First-principles data

Within r²SCAN with semicore states, an O atom (bonded to 2 In and 2 Zn at 1.95 to 2.24 Å) in glassy InGaZnO4 (defect-free, quenched sample 3) (remark: such values missed their lab check; a learned potential made the glass) is found to have a ¹⁷O quadrupolar coupling constant C_Q of 2.04 MHz.